{"compound": "CHOH(ads) on CO-precovered Mo(110) with a CO areal density of 10.7 × 10^14 cm⁻²", "system": "simulation cell of 1.12 nm² in the surface plane", "method": "rev-vdW-DF2", "remark": "this method missed its lab check on clean surfaces; an adsorbed state may be short-lived", "change in adsorption energy from the clean surface (positive if weaker) [eV]": 0.77}
{"compound": "pristine RuAl(110)", "system": "ordered monolayer of the phosphonic acid C6H2F5O3P (R-PO(OH)2 → RPO3H* + ½ H2, R = pentafluorophenyl), molecular coverage 2.66 nm⁻², 1 per periodic cell", "method": "rev-vdW-DF2", "remark": "not checked against measurements; r2SCAN+rVV10's magnetism here may be an artefact", "reaction energy per molecule (from the uncoated surface and the gas, negative if favourable) [eV]": -2.11, "reaction energy per area (from the uncoated surface and the gas, negative if favourable) [eV/nm²]": -5.6, "work function of the uncoated surface [eV]": 4.95}
{"compound": "pristine β-Ga₂O₃(010)", "system": "C atom (in C5H7O2; bonded to O and 2 C; one of 2 alike) of reacted acetylacetone (enol) (split into C5H7O2 (on Ga) and H (on O)), surface coverage 0.73 nm⁻²", "method": "r2SCAN ΔSCF on r2SCAN+rVV10 geometries", "remark": "not checked against measurements; the surface is metastable, as it has a lower form; other products may be lower", "initial-state part of the C 1s shift (relative to C bonded to O and 2 C in gaseous Hacac, C-O 1.25 Å, C-C 1.43 to 1.50 Å) [eV]": 1.79}
{"compound": "initially bare Si(100), with buckled dimers (p(2×2)), after adsorbing 3.4 I per nm²", "system": "removal of one surface atom as SiI(g), 1.18 nm² cell", "method": "RPBE//r2SCAN+rVV10", "remark": "not checked against measurements; an upper bound", "removal energy (at the easiest site found, with any ligands taken from the surface) [eV]": 4.80}
{"compound": "TaC/o-Hf₀.₅Zr₀.₅O₂/TaC stack in short circuit ((001)-oriented Pca2_1 film, Ta-terminated (111) electrodes)", "system": "8 cation planes thick, ordered alloy, rock-salt TaC strained to fit the film, abrupt single-domain model, polarization counted from cubic fluorite, polarized from bottom to top, with one O moved from the film's outermost layer into the electrode at the top interface, one per 79 Å², neutral cell", "method": "r2SCAN+rVV10", "remark": "this method missed its lab check; an electrode reconstructed; the defect may be spread over several sites", "energy to move that O into the electrode [eV]": 2.68}
{"compound": "TiN(001)/a-Al₂O₃/TiN(001) MIM structure with 5.2 added oxygen atoms per nm²", "system": "O atom (bonded to 1 Ti at 1.85 Å and 2 Al at 1.98 to 2.00 Å; bonded to the added Ti; 3.9 Å into the amorphous Al2O3 from the electrode's outer plane) at Ti on Al's site (2.2 Å into the amorphous Al2O3 from the electrode's outer plane) in a stack", "method": "DFT (r2SCAN)", "remark": "one small model of the interface; the stack has a lower, rebuilt form", "Bader charge of O (ground state) [e]": -1.40, "gain of electrons on the atom with a core hole (in the bands within about 1 eV of the Fermi level)": 0.00}
{"compound": "[Cd(C₂H₇NO)₂(H₂O)₂]²⁺ dissolved in water", "system": "distorted octahedral, singlet, ligand bound by 2 alcohol OH and 2 amine N, protonated at coordinated alcohol O ×2; ligand, in any protonation state: ethanolamine", "method": "ωB97M-V/SMD//B3LYP-D4 with no outer waters", "intrinsic atomic orbital charge on Cd [e]": 1.53, "mean intrinsic atomic orbital charge per ethanolamine ligand [e]": 0.18, "mean intrinsic atomic orbital charge per water ligand [e]": 0.06, "intrinsic atomic orbital charge on the most positive H [e]": 0.431}
{"compound": "reconstructed SrO-terminated tetragonal SrTiO₃(001) after hydroxylation, with bridging OH on two Sr and lattice OH, carrying 5.0 adsorbed HF per nm²", "system": "removal of one surface atom as SrF2(g), lateral cell area of 1.21 nm²", "method": "HSE06//r2SCAN+rVV10", "remark": "not checked against measurements; a rebuilt layer, which a real surface needn't reach; an upper bound", "removal energy (at the easiest site found, with any ligands taken from the surface) [eV]": 3.61}